[DFT (r2SCAN)] Hf6InAl (P4/mmm) (remark: metallic, and in good metals electrons carry most of the heat): ratio of bulk to shear moduli (K/G) = 1.65, P-wave velocity V_P = 4.08 km s⁻¹, S-wave velocity V_S = 2.36 km s⁻¹, Debye-averaged speed of sound = 2.62 km s⁻¹, Debye temp. = 283 K, κ_L,min = 0.65 W m⁻¹ K⁻¹
[DFT (r2SCAN)] Ca3Ga3NbSi2O14 (P321): electron effective mass for density of states calculations = 3.1 mₑ, effective density of states in the conduction band at 300 K = 1.4e+20 cm^-3, energy offset of the second conduction band from the first = 0.40 eV, hole effective mass m_p* = 8.3 mₑ, hole DOS effective mass = 15 mₑ, VB effective density of states at 300 K = 1.4e+21 cm^-3
[DFT (r2SCAN)] LaYPd4Ga2 (P-6m2, No. 187): hyperbolic spectral bandwidth Δ(ħω) = 0.00 eV, mean interband ε″ (800–2500 nm) = 28
[DFT (r2SCAN)] Ru2MnSb (Fm-3m, No. 225) (remark: metallic, and in good metals electrons carry most of the heat): ratio of bulk to shear moduli (K/G) = 1.98, P-wave velocity V_P = 5.80 km s⁻¹, S-wave velocity V_S = 3.19 km s⁻¹, Debye-averaged speed of sound = 3.55 km s⁻¹, Debye temp. = 429 K, κ_L,min = 1.1 W m⁻¹ K⁻¹
[DFT (r2SCAN)] BaAuAlSn2 (I4mm, No. 107) (remark: metallic, and in good metals electrons carry most of the heat): ratio of bulk to shear moduli (K/G) = 2.15, P-wave velocity V_P = 3.57 km s⁻¹, S-wave velocity V_S = 1.91 km s⁻¹, Debye-averaged speed of sound = 2.14 km s⁻¹, Debye temp. = 214 K, κ_L,min = 0.46 W m⁻¹ K⁻¹
[DFT (r2SCAN)] ScTi4Co5 (P4/mmm, No. 123): volume dependence of the magnetic moment, ∂ln m/∂ln V = 1.89, modulus of hydrostatic compression = 147 GPa
[DFT (r2SCAN)] Y2CoGaC (P4/mmm): hyperbolic spectral bandwidth Δ(ħω) = 0.00 eV, mean interband ε″ (800–2500 nm) = 34
[DFT (r2SCAN)] Pd2CuAl (P4/mmm): EFG tensor eigenvalue V_zz for Pd = -1.39 ×10²¹ V/m², EFG asymmetry parameter η at the Pd site = 0.00, magnitude of the Pd quadrupole coupling constant = 22.2 MHz, highest nuclear quadrupole resonance frequency of palladium = 6.67 MHz, EFG tensor eigenvalue V_zz for Cu = 1.13 ×10²¹ V/m², EFG asymmetry parameter η at the Cu site = 0.00
[hybrid DFT (HSE06)] Sr2BiFeO6 (Fm-3m, No. 225): calculated electronic band gap = 1.47 eV
[DFT (r2SCAN)] La2Ni3ZnGa4 (P-4m2, No. 115): plasma frequency = 4.14 eV, Fermi velocity v_F (rms) = 3.89 ×10⁵ m/s, ρλ = 12.0 ×10⁻¹⁶ Ω m², minimum plasma energy ħω_p = 3.01 eV, ħω_p (max) = 4.61 eV, figure of merit ρλ along the optimal transport axis = 9.77 ×10⁻¹⁶ Ω m²
[DFT (r2SCAN)] WBe12 (I4/mmm): DOS at E_F with SOC = 0.09 per eV per atom, cohesive energy including spin-orbit coupling = 4.19 eV atom⁻¹
[DFT (r2SCAN)] NaCuGa2Se4 (I-4): ΔH_f = -0.74 eV atom⁻¹
[r2SCAN+rVV10] RbLiUSe3 (Cmcm, No. 63): mean Bader charge on rubidium atoms = 0.82 e, mean Bader charge on lithium atoms = 0.87 e, mean Bader charge on uranium atoms = 1.99 e, mean Bader charge on selenium atoms = -1.22 e
[DFT (r2SCAN)] CoNb4C2S4 (P2/m, No. 10): mean Bader charge on cobalt atoms = 0.79 e, mean Bader charge on niobium atoms = 1.74 e, mean Bader charge on carbon atoms = -1.90 e, mean Bader charge on sulfur atoms = -0.99 e
[DFT (r2SCAN)] Ba3Te2O9 (P63/mmc, No. 194): 2p-projected electron count per O site in the occupied bands = 5.1, normalized first moment of the occupied O 2p projected density of states about the VBM = -1.86 eV
[r2SCAN shifted to the HSE06 gap] Al2O3 (C2/c): lowest photon energy with direct absorption coefficient α_dir ≥ 1 μm⁻¹ = 6.76 eV, calculated energy difference ΔE (absorption onset minus band gap) = 0.45 eV, lowest photon energy with direct absorption coefficient α_dir ≥ 10 μm⁻¹ = 8.28 eV, direct absorption coefficient at 589 nm = 0.00 per μm, photovoltaic efficiency limit of a 0.5 μm film from direct optical transitions = 0.0 %